Computed values

- bare amorphous InGaZnO4 substrate, O atom (bonded to H and C, and to Ga of the surface; donating an H bond to O) of intact adsorbed hexafluoroacetylacetone (enol), θ = 0.86 nm⁻²: HSE06 ΔSCF on r2SCAN+rVV10 geometries (remark: its lab check passed, but had no case like this; one small patch, and a learned potential made the glass; at best metastable, as a reacted form is lower; a bond of the surface opens) core-level O 1s binding energy (from the vacuum level of the adsorbate-free surface, calibrated to one measured line) 539.12 eV, core-level O 1s binding-energy shift (relative to the substrate's own line) 3.07 eV
- theta-aluminum(III) oxide, Hf_{Al}, minimum-energy configuration at every charge state: HSE06 (remark: the supercell may bias an open shell's anisotropy; not checked against measurements) transition level above the valence band top at a hydrostatic volume change of -1.5% (+1/0) 5.681 eV, transition level above the valence band top at a hydrostatic volume change of +1.5% (+1/0) 5.646 eV, transition level above the valence band top at -2% biaxial strain in the (001) plane (+1/0) 5.801 eV, transition level above the valence band top at +2% biaxial strain in the (001) plane (+1/0) 5.536 eV, transition level above the valence band top at -1% strain under uniaxial stress along [100] (+1/0) 5.686 eV, transition level above the valence band top at +1% strain under uniaxial stress along [100] (+1/0) 5.643 eV
- Mo(110) + 3.6 I nm⁻² (terrace), etch step *MoI3 + *I → MoI4(g) (the Mo is an adatom, and takes I from the terrace), 1.12 nm² supercell: r2SCAN+rVV10 zero-point correction to the activation barrier -0.01 eV
- PH3/m-HfO2(-111), hydroxylated (terminal OH: 2.3 nm⁻², bridging OH: 2.3 nm⁻², H2O: 2.3 nm⁻²), molecular adsorption, coverage 0.76 nm⁻²: ωB97M-V//r2SCAN+rVV10 (remark: not checked against measurements) adsorption energy (negative if bound) -0.64 eV
- amorphous Si3N4 with 4.3 NH2 and 4.3 NH per nm², reaction N-H* + MoO2Cl2 → N-MoO2Cl* + HCl at a full inhibitor layer of hexafluoroacetylacetone (enol) (bound by Hhfac + NH2* → C5HO2F6* + NH3; 1.7 per nm²), less one molecule per cell,, 1.16 nm² cell, gas at 10 Pa: transition-state theory on HSE06-D3(BJ)//r2SCAN+rVV10 (remark: not checked against measurements; from a constrained structure, not a true saddle; its edge-sharing tetrahedra may be unusually reactive; one patch of a glass that a learned potential made; the slab has a lower form; with estimated vibrations) Arrhenius activation energy of the reaction from the adsorbed state (400 °C) 1.03 eV, log10 of the rate constant of the reaction from the adsorbed state in s⁻¹ (400 °C) 5.5, log10 of the reaction probability per collision (400 °C) -2.6
- bare Ru(0001), reaction Ru(dmpd)2 → C14H21Ru* + H* (by C-H scission; Ru(dmpd)2 = bis(2,4-dimethylpentadienyl)ruthenium) at a full inhibitor layer of aniline (bound by aniline → C6H6N* + ½ H2; 1.9 per nm²), less one molecule per cell,, 1.57 nm² cell, gas at 10 Pa: transition-state theory on optB88-vdW//r2SCAN+rVV10 (remark: not checked against measurements; with estimated vibrations) log10 of the net rate per site in s⁻¹, ignoring competing reactions (150 °C) 4.2, log10 of the net rate per site in s⁻¹, ignoring competing reactions (250 °C) 4.1, log10 of the net rate per site in s⁻¹, ignoring competing reactions (350 °C) 4.1
- NF3 adsorbed on bare α-quartz SiO2(0001), closed by siloxane bridges, coverage 0.70 per nm², intact: r2SCAN+rVV10 (remark: not checked against measurements) adsorption energy (negative if bound) -0.20 eV
- gaseous FeO, name: iron monoxide: ωB97M-V//ωB97X-D3(BJ) change in the cation's energy on relaxing from the neutral's geometry 0.00 eV